Simulation summary

formula, case, method, remark, result
(0001) surface of β-Si3N4 bearing 6.0 NH2 and 6.0 NH per square nanometer, "band of the torsion of CH3 bonded to N (mixed with the torsion of CH3 bonded to C; 2 modes per cell) at the reacting site after the step N-H* + Hf(NEtMe)4 → N-Hf(NEtMe)3* + HNEtMe, 1.5 nm² cell", rev-vdW-DF2, "not checked against measurements; the product may have lower forms; less sure, as it couples to atoms that were held", "infrared intensity (per cell, field normal to the surface) 5.6 km/mol"
(2×1) Si(001) with H termination everywhere else, "band of the rock of SiH2 bonded to Cl and Ge (one mode per cell) at the reacting site after the step SiH2Cl2(g) → SiH2Cl* + Cl* (at the two atoms of one dimer (bare Si and bare Ge)), 2.4 nm² cell", PBEsol, "not checked against measurements; the product may have lower forms; rough, from few k-points", "infrared intensity (per cell, summed over both in-plane directions) 4.8 km/mol"
amorphous SiO2 surface carrying 4.1 × 10¹⁴ OH/cm², "band of the Si-O stretch of OH bonded to Si (mixed with the bend of OH bonded to Si; motion of the slab's own bonds; one mode per cell) at the reacting site after the step O-H* + SiH2I2 → O-SiH2I* + HI, 1.5 nm² cell", r2SCAN+rVV10, "not checked against measurements; one small patch, and a learned potential made the glass; the product may have lower forms", "infrared intensity (per cell, field normal to the surface) 58 km/mol"